Simulation summary

PBEsol on HSE06 geometries predicts that a substitutional aluminum impurity at the zirconium site paired with a substitutional carbon impurity at the oxygen site in monoclinic ZrO$_{2}$ [P2$_{1}$/c] (charge +2, spin 1/2, on the O site with 3 Zr at a mean 2.09 Å, about C1 symmetry, nucleus: Zr with 7 O at 2.08 to 2.30 Å, 3.21 Å from the atom with the most spin) (remark: the isotropic part lacks core polarization) has an axial ⁹¹Zr hyperfine coupling b (A∥ = a + 2b) of -2.73 MHz.